Computed values

Compound & Symmetry & Method & Formation energy [eV per atom] \\
\hline
Ga₂MgPd₄Y & No. 123 & r²SCAN & -0.74 \\
As₂Rb₄Se₅ & No. 8 & r²SCAN+rVV10 & -0.91 \\
YNiPdIn & F-43m & r²SCAN & -0.59 \\
GeLiO₅Ta & No. 15 & r²SCAN & -2.52 \\
CdClHS & No. 31 & r²SCAN & -0.80 \\
Rb3NpSe4 & P2/c & r²SCAN+rVV10 & -1.43 \\
AsCa₂PRh₂ & No. 26 & r²SCAN & -1.06 \\
Ga₃Rh₂Sc & No. 63 & r²SCAN & -0.72 \\
Ge₂LaNi₉ & No. 141 & r²SCAN & -0.29 \\
AgAu₆Ba₂Bi & No. 12 & r²SCAN & -0.46 \\
AgFr₅Sb₂ & No. 166 & r²SCAN+rVV10 & -0.48 \\
B₂PrRu₂ & No. 70 & r²SCAN & -0.57 \\
Fe5Sn(PO4)6 & R3 & r²SCAN+U & -2.19 \\
Cd₂Cs₂F₇Rb & No. 139 & r²SCAN & -2.75 \\
Pb5Ti5O14 & P1 & r²SCAN+U & -2.43 \\
Ba6PtCu & R-3 & r²SCAN & -0.27 \\
PdAgAuIn & I-4m2 & r²SCAN & -0.29 \\
Sr4O(SeO3)Se2 & Pm & r²SCAN & -2.22 \\
CsNpAu2Sb2 & P-3m1 & r²SCAN+rVV10 & -0.67 \\
Ce₂CoNi₂ & No. 12 & r²SCAN & -0.25 \\
Zn2CoTa2O8 & C2/c & r²SCAN+U & -2.46 \\
C₃CsMnN₃S₃ & No. 14 & r²SCAN & -0.28 \\
Co₃FeSb₁₂ & No. 148 & r²SCAN & -0.09 \\
K3NaAm2O6 & C2/c & r²SCAN & -2.36 \\